Computed values

ordered Mo$_{0.75}$W$_{0.25}$ in Pm$\bar{3}$n by r²SCAN -> density of electronic states g(E) within roughly 0.4 eV on either side of the Fermi level 0.544 states/eV per atom, maximum zone-centre phonon frequency ω$_{max}$ of the modelled cell 265.8 1/cm